Simulation summary

Task: estimate the LDA+SOC result for the (100) surface of Na2UO4 (Pbam) (14.2 Å film).
Answer: γ_surf 0.64 J/m^2

Q: What does PBEsol give for a neutral oxygen interstitial in Fe3Ni20B6 (Fm-3m, #225) (29-atom simulation cell)?
A: The near-Fermi-level density of states (DOS, window half-width ≈ 0.4 eV) is 0.842 states/eV per atom, the spin polarisation of the electronic states near the Fermi level is -13.57 %, the M_tot per cell is 11.3 Bohr magnetons and the maximum atom-resolved spin moment is 2.882 Bohr magnetons.